DFT results

Q: What does optB88-vdW//r2SCAN+rVV10 give for the reaction CoCp2 → C10H9Co* + H* (by C-H scission; CoCp2 = bis(cyclopentadienyl)cobalt) at a full inhibitor layer of aniline (bound by aniline → C6H6N* + ½ H2; 2.0 per nm²), less one molecule per cell, on Co (0001), bare (1.47 nm² of surface per supercell) (remark: not checked against measurements; an unconfirmed saddle)?
A: The transition-state energy (relative to the separated reactants) is -0.83 eV, the activation barrier (from the adsorbed state) is 0.35 eV and the shift of the transition-state energy by the inhibitor (inhibited less uninhibited surface, each at its best site) is 0.19 eV.

Task: estimate the r2SCAN+rVV10 result for a freestanding (101)-oriented tetragonal ZrO₂ (P42/nmc) thin film with a thickness of 6 cation layers (indexed on a 3.6 × 3.6 × 5.2 Å cell, bare, doped with 1 Si for Zr per 45 Å² cell, dopants in the outermost cation layer) (remark: not checked against measurements).
Answer: solution energy (taking up α-cristobalite and giving off monoclinic ZrO2) 0.755 eV per Si and change on doping in the vacuum-level step (face near the dopants minus far face) 0.80 eV

Task: estimate the PBE0-D3(BJ)//ωB97X-D3(BJ) result for gaseous Ru(allyl)(CO) (name: (allyl)(carbonyl)ruthenium) (remark: not checked against measurements).
Answer: vertical ionization energy 7.58 eV, adiabatic ionization energy 7.02 eV and vertical electron affinity 0.77 eV

Q: What does rev-vdW-DF2 give for vanadium on W's site in free-standing monolayer 2H-WS₂ (remark: depends on the cell's size; such values missed their lab check)?
A: The transition level above valence band (+1/0) is -0.29 eV, the transition level below conduction band (+1/0) is 2.15 eV and the transition level relative to the vacuum level (+1/0) is -6.21 eV.

Q: What does r2SCAN+rVV10 give for the short-circuited MoN(0001)/Pca2_1-ZrO₂(111)/MoN(0001) heterostructure with each electrode terminated by its N plane (single-domain film of 6 cation layers, sharp interfaces, MoN (NiAs structure) strained to the film lattice, P relative to cubic fluorite) (remark: the same calculation in HSE06 missed its lab check; an electrode reconstructed; the film became distorted at an interface)?
A: The electron barrier (interface that the polarization points away from) is 2.95 eV, the electron barrier (interface that the polarization points toward) is 2.64 eV, the hole barrier (interface that the polarization points away from) is 1.46 eV and the hole barrier (interface that the polarization points toward) is 1.78 eV.

Q: What does HSE06 band edges on the r2SCAN+rVV10 line-up give for a short-circuited Al(111)/wurtzite Al₀.₆₇Sc₀.₃₃N(0001)/Al(111) capacitor (8 cation planes thick, ordered alloy with zigzag chains of the rarer cation, fcc Al strained to fit the film, abrupt single-domain model, with 2/3 N added for each outermost cation at its top interface, polarized toward the top interface) (remark: this method missed its lab check; an electrode reconstructed)?
A: The electron barrier (interface that the polarization points away from) is 1.28 eV, the electron barrier (interface that the polarization points toward) is 1.32 eV, the hole barrier (interface that the polarization points away from) is 2.99 eV and the hole barrier (interface that the polarization points toward) is 2.95 eV.

Task: estimate the r2SCAN+rVV10 result for a free-standing (111) slab of polar orthorhombic (Pca21) Hf₀.₅Zr₀.₅O₂ with 5 cation layers (c-axis polarization, alternating hafnium and zirconium planes, uptake of 4 H₂O per face, negative face gaining 1 H⁺ from the positive face, both per 45 Å² cell) (remark: the same calculation in HSE06 missed its lab check; some molecules are loosely bound and turn easily; sensitive to the arrangement of H; the k-mesh can miss a band edge).
Answer: ionisation energy (from the bulk band edge, polarization's positive face) 5.93 eV and ionisation energy (from the bulk band edge, polarization's negative face) 5.24 eV

Task: estimate the r2SCAN+rVV10 result for SiH₃Cl/fluorinated m-HfO₂(1̄11) (18.3 F nm⁻²) (coverage 0.76 × 10¹⁴ cm⁻², molecular state) (remark: the surface is metastable, as it has a lower form).
Answer: deformation energy of the surface 0.09 eV, deformation energy of the adsorbate 0.02 eV, interaction energy of the deformed adsorbate and surface -0.55 eV, nonlocal dispersion term of the adsorption energy -0.26 eV, zero-point energy change on adsorption 0.03 eV and highest harmonic wavenumber of the adsorbate 2286 cm-1

Q: What does DFT-HSE06 give for a Hᵢ center in sinoite (Si₂N₂O) (charge 0, spin 1/2, about Cs symmetry, nucleus: O with 2 Si at 1.62 Å, 2.44 Å from the atom with the most spin) (remark: this charge is never the stable one)?
A: The principal ¹⁷O hyperfine value (smallest in size) is -12.3 MHz, the principal ¹⁷O hyperfine value (middle in size) is -12.4 MHz, the principal ¹⁷O hyperfine value (largest in size) is -23.1 MHz and the core-polarization part of the isotropic ¹⁷O hyperfine coupling is 2.41 MHz.

Q: What does r2SCAN + transition-state theory with r2SCAN vibrations give for a Siᵢ center in ScSi (scandium silicide) (Cmcm, #63) (remark: this method missed its lab check on diffusion in compounds)?
A: The log10 of the defect's own diffusion coefficient in cm²/s at 300 °C (along a) is -14.3.

Task: estimate the ωB97M-V//ωB97X-D3(BJ) result for the gas-phase dissociation SbH2(OMe) → SbH2 + OCH3 (remark: not checked against measurements).
Answer: bond dissociation energy at 0 K 2.65 eV

Task: estimate the RPBE result for D022 Al₃V (D0_22 structure) (remark: not checked against measurements).
Answer: product ρλ of resistivity and mean free path (constant mean free path, along a) 93.3 ×10⁻¹⁶ Ω m², product ρλ of resistivity and mean free path (constant mean free path, along c) 55.6 ×10⁻¹⁶ Ω m² and product ρλ of resistivity and mean free path (constant mean free path, averaged over directions) 76.1 ×10⁻¹⁶ Ω m²

Task: estimate the HSE06 ΔSCF on r2SCAN+rVV10 geometries result for a C atom (bonded to H and 2 C) of intact adsorbed hexafluoroacetylacetone (enol) on bare (1̄11) surface of monoclinic ZrO₂ (adsorbate coverage of 0.75 per nm²) (remark: not checked against measurements; at best metastable, as a reacted form is lower).
Answer: core-level C 1s binding-energy shift (relative to C bonded to H and 2 C in gaseous Hhfac) -2.30 eV

Q: What does DFT-HSE06 give for wurtzite AlN with Hf on 18.8% of the cation sites and compensating vacancies on 6.25% of the cation sites (stress-free, one quasi-random Al36Hf9N48 cell, single domain) (remark: not checked against measurements)?
A: The elastic constant C11 is 310 GPa, the elastic constant C12 is 132 GPa, the elastic constant C13 is 109 GPa, the elastic constant C33 is 223 GPa and the elastic constant C44 is 96 GPa.

Q: What does DFT-PBEsol give for the band of the antisymmetric C-H stretch of CH3 bonded to C (6 modes per cell) at the reacting site after the step O-H* + Hf(NEtMe)4 → O-Hf(NEtMe)3* + HNEtMe on (OH + H)/Si(100)-(2×1) with one pair on every dimer and all pairs oriented alike along the row (computational cell 1.2 nm² in area) (remark: the product may have lower forms)?
A: The harmonic wavenumber (intensity-weighted mean) is 3027 cm-1.

Task: estimate the DFT-HSE06 result for a Cᵢ center in cubic BAs (q = +1, 1 unpaired spin) (remark: from a small supercell, whose images affect the defect strongly).
Answer: on-site force constant of C (softest direction) 4.0 eV/Å², on-site force constant of C (intermediate direction) 27.3 eV/Å² and on-site force constant of C (stiffest direction) 45.4 eV/Å²

Task: estimate the DFT (LDA) result for AlN (wurtzite), In content 16.7% of cation sites ((0001)-oriented film at -2% epitaxial strain, biaxial, one Al₄₀In₈N₄₈ special quasirandom structure, uniform switching through the hexagonal layered (h-BN-type) phase) (remark: not checked against measurements).
Answer: switching barrier 652.5 meV per formula unit, energy of the reversed state relative to the start, with the dopants left in place 0.3 meV per formula unit and spontaneous polarization (half the charge switched along c) 142.0 μC/cm²

Task: estimate the binary-encounter-Bethe (BEB) theory on Hartree-Fock orbitals with an ωB97M-V threshold result for gaseous cod (name: 1,5-cyclooctadiene).
Answer: peak total electron-impact ionization cross section 19.0 Å²

Q: What does DFT (LDA) give for polar orthorhombic Hf₀.₅Zr₀.₅O₂ whose cation sites are 6.25% Al and 6.25% Sc, with 3.12% of the O sites vacant to compensate (zero stress, one Hf₁₄Zr₁₄Al₂Sc₂O₆₂ SQS supercell, coherent switching path through the t-phase) (remark: not checked against measurements; a more distorted form of the stress-free polar phase is lower)?
A: The energy of the reversed state relative to the start, with the dopants left in place is 45.7 meV per formula unit and the spontaneous polarization (half the charge switched along c) is 46.5 μC/cm².

Q: What does PBE0-D3(BJ)//ωB97X-D3(BJ) give for the gas-phase reaction CoCp(CO) + cyclo[NHSiH2NHSiH2] → CoH(cyclo[NSiH2NHSiH2])Cp(CO) (second reactant: a molecular model of a silazane ring of two Si; surface modeled: silicon nitride) (remark: not checked against measurements; a structure keeps a stray imaginary mode)?
A: The reaction enthalpy at 298 K is 47.9 kJ/mol.

Q: What does DFT-HSE06 give for Si dangling bond back-bonded to two Si and one O near the HfO₂/Si(001) interface (0.6 Å above the lower Si(001)/HfO₂ interface, in the Si, interface 2) (remark: one site in one model)?
A: The net spin moment (charge state 0) is 1 μB, the length of the Si atom's shortest bond, to O (charge state 0) is 1.636 Å, the intrinsic atomic orbital (IAO) charge of the Si atom (charge state 0) is 0.52 e and the largest Hirshfeld spin of one atom, on Si (charge state 0) is 0.55 μB.

Task: estimate the optB86b-vdW result for a 5-layer stack of InSe in AbbA BccB CaaC AbbA BccB stacking (bottom-up stacking notation, uppercase anions) (remark: not checked against measurements).
Answer: lattice constant (fixed at the lone layer's) 4.022 Å, interlayer binding energy (per interface) 18.84 meV/Å², electrostatic potential step (vacuum above minus below) -25.7 mV and out-of-plane 2D polarization (positive upward) -0.228 pC/m

Q: What does HSE06-D3(BJ)//r2SCAN+rVV10 give for the reaction C3H4F3S* + H* → CF3C2H4SH at a full inhibitor layer of CF3C2H4SH (bound by CF3C2H4SH + OH* → C3H4SF3* + H2O; 2.7 per nm²) on amorphous Al₂O₃ surface bearing 7.2 OH groups per nm² (1.11 nm² of surface per supercell) (remark: r2SCAN+rVV10 missed its lab check on layers' densities and losses; one patch of a glass that a learned potential made; the slab has a lower form)?
A: The activation barrier is 0.29 eV, the reaction energy (to the adsorbed products) is 0.24 eV, the reaction energy (to the separated products) is 1.15 eV and the desorption energy of the gaseous product is 0.90 eV.

Task: estimate the RPBE result for Cr solute at the (101̄2)[12̄10] symmetrical tilt grain boundary in hcp Ru (solute coverage of one atom per 0.69 nm²) (remark: only its sign in r2SCAN was checked against measurements).
Answer: Rice-Wang change in the work of separation per solute atom (negative if embrittling) (solute at its most stable site on either fracture surface) 0.47 eV

Task: estimate the r2SCAN-D4//ωB97X-D3(BJ) result for the electron-impact fragmentation of InF(OH) gas into the positive ion InF⁺ and the negative ion OH⁻ (remark: not checked against measurements).
Answer: thermochemical threshold energy at 0 K 9.90 eV

Task: estimate the r2SCAN ΔSCF result for a nearest-neighbor Si_C–Hᵢ pair in 4H-SiC (4H polytype, charge -1, on the C site with 4 Si at 1.89 Å, atom: C with 4 Si at 1.86 to 1.89 Å, 2.3 Å from the defect) (remark: such values missed their lab check).
Answer: core-level C 1s binding-energy shift (relative to the same site in the perfect crystal) -0.90 eV, core-level C 1s binding-energy shift (relative to the mean over C's sites in the perfect crystal) -0.88 eV, initial-state part of the C 1s shift (relative to the same site in the perfect crystal) -0.84 eV and final-state (screening) part of the C 1s shift (relative to the same site in the perfect crystal) -0.06 eV

Q: What does DFT-r2SCAN give for nitrogen incorporated in place of oxygen in an amorphous In-Ga-O network (In-to-Ga ratio of 2 to 1) (O site, d(O–In) = 2.08, 2.14, 2.15, 2.40 Å in the pristine structure) (remark: a learned potential made the glass; not checked against measurements, and a related check on crystals missed; the RPA puts such levels lower in energy; one site in one model)?
A: The transition level below conduction band (+1/-1) is 0.72 eV.

Q: What does scalar-relativistic CCSD(T) give for the Ne–Hf pair (neutral atoms, isolated) (lowest electronic state found, relative to the separated-atom limit) (remark: not checked against measurements; lacks spin-orbit coupling, which matters here)?
A: The interaction energy (1 Å apart) is 75.52 eV, the interaction energy (1.1 Å apart) is 49.12 eV, the interaction energy (1.2 Å apart) is 31.94 eV, the interaction energy (1.3 Å apart) is 20.69 eV, the interaction energy (1.4 Å apart) is 13.40 eV and the interaction energy (1.5 Å apart) is 8.748 eV.

Task: estimate the DFT-r2SCAN result for an Inᵢ center in rocksalt MgO (in the most stable geometry along its diffusion pathway) (remark: a rival form or path lies close; not checked against measurements).
Answer: lowest principal value of the elastic dipole (positive if it expands the crystal) (charge +1, Fermi level at the valence band top) 37.0 eV, middle principal value of the elastic dipole (positive if it expands the crystal) (charge +1, Fermi level at the valence band top) 37.0 eV and highest principal value of the elastic dipole (positive if it expands the crystal) (charge +1, Fermi level at the valence band top) 45.7 eV

Q: What does harmonic transition-state theory on rev-vdW-DF2 give for the reaction Mo(CH2CHCH2)Cp(CO)2* + O* → Mo(cyclo[CCHCHCHCH])(CH2CHCH2)(CO)2* + OH* on Mo(111) (remark: this method missed its lab check on barriers; a lower minimum lies just before the saddle)?
A: The log10 of the forward rate constant in s⁻¹ (200 °C, per site at unit coverages) is 9.7, the log10 of the forward rate constant in s⁻¹ (300 °C, per site at unit coverages) is 10.3 and the log10 of the forward rate constant in s⁻¹ (400 °C, per site at unit coverages) is 10.7.

Task: estimate the r2SCAN+rVV10 result for TaBr₅ adsorbed on hydroxylated α-cristobalite SiO₂(101) with 4.9 single Si–OH groups per nm² (coverage 0.61 × 10¹⁴ cm⁻², molecular state).
Answer: net Bader charge on the adsorbate 0.01 e and vacuum level shift on adsorption 0.22 eV

Task: estimate the DFT-r2SCAN result for an O atom (bonded to 1 In, 1 Ga and 1 Zn at 1.87 to 2.10 Å) in InGaZnO₄ with an amorphous structure (defect-free quenched configuration #2) (remark: such values missed their lab check; a learned potential made the glass).
Answer: quadrupole coupling C_Q of ¹⁷O 3.46 MHz and field-gradient asymmetry η 0.22